With DFT (PBEsol), we obtain for Re_3 cluster adsorbed on Ir(111) (most stable configuration found, no reaction with the surface) (remark: the same calculation in r2SCAN+rVV10 missed its lab check) a binding energy per atom against isolated adatoms (positive if bound) of 0.80 eV, an energy to detach one atom as an isolated adatom of 1.67 eV, an energy per atom relative to the bulk metal of 1.67 eV and a binding energy per atom against free atoms (positive if bound) of 7.11 eV.

With r2SCAN molecular dynamics, we obtain for the recoil ejection of Hf(OH) from the surface of amorphous HfO2 with 6.7 OH per nm² (kick along the outward normal to the group Hf(OH) as a whole, which has 5 Hf-O bonds to the surface and whose Hf lies 3.64 Å below the highest atom, 1.19 nm² cell at 0 K, one trajectory after a recoil of 21.96 eV) (remark: may be off, as the trajectory didn't conserve energy well; a learned potential made the glass) a gain in potential energy (at 11.8 fs) of 1.79 eV, a gain in potential energy (at 23.8 fs) of 4.44 eV, a gain in potential energy (at 35.8 fs) of 6.25 eV, a gain in potential energy (at 50.8 fs) of 8.01 eV, a gain in potential energy (at 65.8 fs) of 9.66 eV and a gain in potential energy (at 83.31 fs) of 10.74 eV.

With r2SCAN with HSE06 band edges, we obtain for a Ce-for-Al substitution in CuAu-ordered Ga0.5Al0.5As [P-4m2] (ordered phase of the alloy) (remark: not checked against measurements) a highest stable charge of 1 e and a lowest stable charge of 0.00 e.

Calculations on a Cl atom (bonded to 3 La of the surface) of reacted Si2Cl6 (split into Cl4Si2 (on La and O) and 2 × Cl (on La)) on pristine hexagonal La2O3(0001) (0.83 nm⁻² coverage) with r2SCAN on r2SCAN+rVV10 geometries (remark: other products may be lower) yield a Bader charge of Cl (ground state) of -0.78 e.

Calculations on an In atom (bonded to 4 O; 3.42 Å from the defect) at interstitial H (charge -1; as H on metal; nearest metals Zn at 1.6 Å, In at 2.2 Å, Zn at 2.4 Å, In at 3.1 Å and Zn at 3.1 Å) in amorphous In-Zn mixed oxide with a molar In-to-Zn ratio of 1:2 with HSE06 on r2SCAN geometries (remark: such values missed their lab check, which had only other elements; a learned potential made the glass; usually not the lowest form at this charge) yield a quadrupole coupling C_Q of ¹¹⁵In of -185 MHz.

Calculations on C on Si's site next to Cl on C's site in 4H-SiC [P63mc] (on the hexagonal site of C and the quasi-cubic site of Si, net spin 0 μB at charge +3 and 1 μB at charge +2, in a metastable form at charge +2) with DD-r2SCAN (remark: such values missed their lab check) yield a relaxation energy (charge +3, from the geometry of charge +2) of 0.41 eV, a Huang Rhys factor (charge +3, from the geometry of charge +2) of 4.9, an effective phonon energy (charge +3, along the +3/+2 configuration coordinate) of 77 meV, a relaxation energy (charge +2, from the geometry of charge +3) of 0.38 eV, a Huang Rhys factor (charge +2, from the geometry of charge +3) of 4.7 and an effective phonon energy (charge +2, along the +3/+2 configuration coordinate) of 73 meV.

With a mean-field microkinetic model on RPBE//rev-vdW-DF2 (worse than guessing on published processes), we obtain for thermal atomic layer deposition of ruthenium from Ru(2,4-dimethylpentadienyl)2 and HCOOH on the Ru(10-15) surface (doses: 10 Pa for 2 s then 100 Pa for 10 s, with 5 s purges, dmpd: 2,4-dimethylpentadienyl) (remark: this model missed its lab check; every site acts as a step edge in the model; the precursor already loosens a ligand as it lands; the model has no sink for the precursor's carbon, so any that stays limits growth; no growth of Ru, with solid C favoured; that may be false, as this functional puts deposition too far uphill) a net Ru growth per cycle (100 °C) of 0.00 atoms/nm², a net Ru growth per cycle (200 °C) of 0.00 atoms/nm² and a net Ru growth per cycle (300 °C) of 0.00 atoms/nm².

Calculations on Ta interstitial in a-Ti35Al15N50 (geometry-optimized from the largest cavities, site average) with DFT (r2SCAN) (remark: a learned potential made the glass) yield a Bader charge of Ta (at the easiest hop's saddle) of 1.96 e, a Bader volume of Ta (at the easiest hop's saddle) of 13.2 Å³, a magnetic moment of Ta (at the easiest hop's saddle) of 0 μB and a distance from Ta to its nearest atom (at the easiest hop's saddle) of 2.00 Å.

Calculations on the reaction ScCp2Cl* → Sc(cyclo[CCHCHCHCH])CpCl* + H* on Al/Sc-terminated Al3Sc(111) precovered with 10.3 H per nm² (simulation cell of 2.03 nm² in the surface plane) with harmonic transition-state theory on optB88-vdW//rev-vdW-DF2 (remark: the same calculation in rev-vdW-DF2 missed its lab check on clean surfaces' barriers; may be too fast, as any rise to the separated fragments isn't counted) yield a log10 of the forward rate constant in s⁻¹ (200 °C) of 0.7, a log10 of the forward rate constant in s⁻¹ (300 °C) of 2.7 and a log10 of the forward rate constant in s⁻¹ (400 °C) of 4.2.

Calculations on the P–F complex (P_N–F_i) in gallium mononitride (total spin moment of 0 μB in the +1 charge state and 1 μB in the 0 charge state) with DFT (r2SCAN) (remark: one charge is never the lowest (negative U); this method missed its lab check) yield a transition level above valence band (+1/0) of 1.04 eV and a transition level below conduction band (+1/0) of 1.33 eV.

Calculations on the band of the symmetric C-H stretch of CH2 bonded to C and Zn (one mode per cell) at the reacting site after the step Hf-O-H* + ZnEt2 → Hf-O-ZnEt* + C2H6 (earlier: HfCl4 binds at O-H and loses Cl as HCl, then H2O replaces the grafted group's Cl with OH, releasing HCl (three times)) on α-cristobalite SiO2(101) surface with 4.9 single silanol groups per nm² (lateral cell size 1.6 nm²) with DFT (PBEsol) (remark: not checked against measurements; another conformer than in r2SCAN+rVV10; the product may have lower forms; rough, from few k-points) yield an infrared intensity (per cell, summed over both in-plane directions) of 0.8 km/mol.

With r2SCAN with HSE06 band edges, we obtain for a Rh-for-Zn substitution in ordered Mg0.125Zn0.875Se [F-43m] (ordered alloy, Wyckoff position 4b, coordinated by 4 Se at an average distance of 2.47 Å) (remark: less sure for a partly filled d or f shell; the host's gap may be too narrow) a transition level above valence band (+1/0) of 0.55 eV, a transition level below conduction band (+1/0) of 1.94 eV, a transition level above valence band (0/-1) of 2.06 eV and a transition level below conduction band (0/-1) of 0.43 eV.

With DFT (r2SCAN), we obtain for Re on Al's site in α-Al2O3 [R-3c] (net spin 0 μB at charge +4 and 1 μB at charge +3) (remark: an unsure charge correction; such energies were too low in their lab check) a vertical emission energy if radiative (electron capture at charge +4) of 6.15 eV and a vertical photoionization energy (hole release from charge +4) of 1.00 eV.

Calculations on an In atom (bonded to 5 O; 3.79 Å from the defect) at interstitial H (charge +1; as a hydroxyl; nearest metals Ga at 2.3 Å, Ga at 2.4 Å, Ga at 2.7 Å, Ga at 3.0 Å and Ga at 3.0 Å) in amorphous mixed oxide of indium, gallium and zinc in the atomic proportions 1:4:1 with HSE06 on r2SCAN geometries (remark: such values missed their lab check, which had only other elements; a learned potential made the glass) yield a quadrupole coupling C_Q of ¹¹⁵In of 126 MHz.

With DFT (r2SCAN), we obtain for vacancy-mediated Pd diffusion in tantalum diboride [P6/mmm] (on the Ta sublattice, in a pair with one Ta vacancy) (remark: not checked against measurements; the ideal crystal is unstable in this method; activation energies built on it missed their lab check) a migration barrier (within the (001) plane) of 5.11 eV, a upper bound on the migration barrier (in all three dimensions) of 7.71 eV and a top of the highest hop in which the guest moves (above the lowest guest-vacancy pair) of 0.51 eV.

With RPBE//rev-vdW-DF2, we obtain for the reaction Co(CO)3(NO)* → Co(CO)3* + NO* on Co/Si-terminated CoSi(100) precovered with 13.7 Si per nm² (1.17 nm² cell) (remark: an adsorbed state may be short-lived; the surface itself rearranges) an activation barrier from the adsorbed reactant of 0.12 eV.

With hybrid DFT (HSE06), we obtain for La on Zr's site next to Ti on Hf's site in HfZrO4 [Pc] (polar orthorhombic phase, Hf and Zr in alternate (001) planes, charge -2, spin 1/2, about C1 symmetry, nucleus: Zr with 7 O at 2.05 to 2.26 Å, 3.47 Å from the atom with the most spin) a net spin on the atom (in its Voronoi cell) of 0.000 electrons.

Calculations on Mn solute in zirconium boride [P6/mmm] (chemical potentials bounded by the elemental phases or spontaneous vacancy formation, competing compounds not considered) with DFT (r2SCAN) (remark: this method missed its lab check; may not be converged with the cell's size; this route is in doubt) yield an equilibrium activation energy of diffusion by Zr vacancies, from its most stable site (Zr-rich) of 10.30 eV and an equilibrium activation energy of diffusion by Zr vacancies, from its most stable site (B-rich) of 7.10 eV.

With harmonic transition-state theory on rev-vdW-DF2, we obtain for the reaction MoHCp2* → MoH(Cp)* + (Cp)* on Si-terminated Mo5Si3(110) (remark: this method missed its lab check on barriers; the barrier may be far too high, as the path may not begin at the reactant's lowest pose) a log10 of the forward rate constant in s⁻¹ (200 °C) of 7.7, a log10 of the forward rate constant in s⁻¹ (300 °C) of 8.6, a log10 of the forward rate constant in s⁻¹ (400 °C) of 9.3 and a log10 of the backward rate constant in s⁻¹ (300 °C, per site at unit coverages) of -0.2.

Calculations on a Sc-for-Ce substitution in ceria (ceric oxide) [Fm-3m] (total spin moment of 1 μB in the 0 charge state and 0 μB in the -1 charge state) with DD-r2SCAN yield a mass-weighted displacement ΔQ between the charge states (0/-1) of 3.02 amu^½ Å and a largest displacement of an atom between the charge states (0/-1) of 0.26 Å.

With DFT (r2SCAN), we obtain for a Ga atom (neighbours O at 1.83, 1.83, 1.84 and 1.85 Å; nearest metal Ga at 2.79 Å; 3.03 Å from the defect) at interstitial H (charge +1; as a hydroxyl; nearest metals Ga at 2.4 Å, Ga at 2.5 Å, Ga at 2.9 Å, Ga at 3.0 Å and Ga at 3.0 Å) in amorphous Ga-Zn mixed oxide with a molar Ga-to-Zn ratio of 5:1 (remark: not checked against measurements; a learned potential made the glass; without the cell's charged background, about 0.2 eV higher per unit of positive charge; with the core hole its sign may differ) an initial-state Ga 1s binding-energy shift (relative to its element's mean in the defect-free film) of 0.18 eV and an initial-state Ga 1s binding-energy shift (relative to the same atom without the defect) of 0.45 eV.

With hybrid DFT (HSE06), we obtain for a Sn-for-As substitution in ordered In0.25Al0.75As [P-43m] (ordered phase of the alloy) (remark: not checked against measurements) a zero phonon line (electron capture at charge 0) of 1.44 eV, a relaxation energy (electron capture at charge 0) of 0.29 eV, a mean phonon energy (electron capture at charge 0) of 25 meV, a lower bound on the Huang Rhys factor (electron capture at charge 0) of 11.5, a classical barrier to nonradiative capture (electron capture at charge 0) of 1.13 eV and an emission peak if radiative (electron capture at charge 0) of 1.15 eV.

With HISS, we obtain for the vacancy–H complex (V_N–H_i) in β-trisilicon tetranitride [P6_3/m] (on N bonded to 3 Si at 1.73 Å on average, magnetization 1 μB per cell at charge +1 and 0 μB per cell at charge 0, not the lowest-energy form at charge 0) (remark: one charge is never the lowest (negative U); a lower electronic state was found; such values missed their lab check) a relaxation energy (charge +1, from the geometry of charge 0) of 1.54 eV, a Huang Rhys factor (charge +1, from the geometry of charge 0) of 38, an effective phonon energy (charge +1, along the +1/0 configuration coordinate) of 36 meV, a relaxation energy (charge 0, from the geometry of charge +1) of 1.66 eV, a Huang Rhys factor (charge 0, from the geometry of charge +1) of 32 and an effective phonon energy (charge 0, along the +1/0 configuration coordinate) of 48 meV.

Calculations on the planar-constrained layered hexagonal phase of Al0.67Sc0.33N with 2.08% of the cations replaced by Hf and 2.08% of the anions by C (zero stress, one Al31Sc16HfCN47 special quasirandom structure (SQS)) with DFT (PBEsol) (remark: the same calculation in HSE06 missed its lab check) yield a calculated band gap (counting any defect levels) of 1.20 eV.

With LC-ωPBE-D3(BJ)/SMD//B3LYP-D4, we obtain for hydrolytic cleavage of the silicon–nitrogen bond of the SiCN model compound Si(OH)3-N(CH3)SiH3 by H2O in an aqueous medium (+3 explicit H2O, pure H2O, associative, not the lowest path found) (remark: this method missed its lab check; ωB97M-V's Si-N barriers are far below those from measured etch rates) a Gibbs energy barrier at 25 °C (largest rise from the reactants or any minimum reached first) of 83.5 kJ/mol.

Calculations on the gas-phase reaction NbCl5(NH3) → NbCl5 + NH3 with PBE0-D3(BJ) (remark: not checked against measurements) yield a reaction entropy at 298 K and 1 bar of 133 J/(mol K).

With PBE0-D3(BJ)/SMD//B3LYP-D4, we obtain for Si–O bond cleavage by HF in the low-k organosilicate cluster model Si(CH3)(OH)2-OSiH3 in aqueous solution (with 6 extra explicit water molecules and 1 M etchant, via an associative route other than the lowest route identified) (remark: this method missed its lab check) a Gibbs energy barrier at 25 °C (largest rise from the reactants or any minimum reached first) of 62.3 kJ/mol.

Calculations on Al on Ga's site next to Zn on Ga's site in beta-Ga2O3 [C2/m] (charge 0, spin 1/2, on the Ga site with 4 O at a mean 1.84 Å and the Ga site with 6 O at a mean 2.00 Å, about C1 symmetry) with hybrid DFT (HSE06) yield a net spin on all the Al atoms of -0.01 electrons, a net spin on all the Ga atoms of -0.02 electrons, a net spin on all the O atoms of 1.02 electrons and a net spin on all the Zn atoms of 0.00 electrons.

Calculations on Ta at an interstitial site in zircon-type hafnium(IV) silicate with DFT (r2SCAN) (remark: this charge state isn't settled) yield a distance from the Ta atom to its nearest neighbour, O (charge -1) of 2.09 Å, a distance from the Ta atom to its nearest neighbour, O (charge -2) of 2.22 Å, a distance from the Ta atom to its nearest neighbour, O (charge -4) of 1.98 Å and a distance from the Ta atom to its nearest neighbour, O (charge -5) of 2.03 Å.

With HISS, we obtain for H interstitial near the HfSiO4–Si(001) interface (Δz = 3.7 Å into Si from interface 1 (top (001) face, Si against HfSiO4), 2 Si bonded in the +1 state, 1 Si in the -1 state) (remark: one site in one model; its depth differs with its charge; the same calculation in HSE06 missed its lab check) an effective correlation energy U (charge 0) of -0.74 eV.

Calculations on the decomposition of chemisorbed or physisorbed SiH3CH2CHCH2 to surface-bound SiH2CH2CHCH2 and H on Co/Si-terminated CoSi2(110) with optB88-vdW//rev-vdW-DF2 (remark: the same calculation in rev-vdW-DF2 missed its lab check; it probably has a faster way to split; the saddle is mainly another motion than the bond's breaking) yield an activation barrier from the adsorbed reactant of 0.61 eV and an energy of the transition state relative to the gas-phase reactant of -0.86 eV.

With optB88-vdW//rev-vdW-DF2, we obtain for the reaction Al(EtCp)(CH3)* → Al(CH3)* + (EtCp)* on Al-terminated NiAl(100) (remark: this method puts whole depositions too far uphill; an adsorbate's ring lies on the surface, and has nearly left its metal) a reaction energy (each species adsorbed separately) of -1.16 eV.